Formula & Space group & System & Functional & Result \\
\hline
AlB2-type HfB$_{2}$ & P6/mmm, hexagonal & -3% [0001] uniaxial strain & DFT-PBEsol & DOS within ~0.2 eV of E$_{F}$ 0.098 states/eV per atom; strain-induced change in total energy 12.14 meV atom⁻¹; uniaxial stress (tension positive) -13.23 GPa \\
rhombohedral CrMoC$_{2}$ & R$\bar{3}$m, rhombohedral & (0001) plane strained biaxially by -1% & DFT (LDA) & DOS within ~0.2 eV of E$_{F}$ 0.544 states/eV per atom; mean magnitude of the group velocity on the Fermi surface 3.551 10⁵ m/s; spin polarization P close to the Fermi level 35.54 %; maximum spin magnetic moment on a single atom 1.898 μ_B \\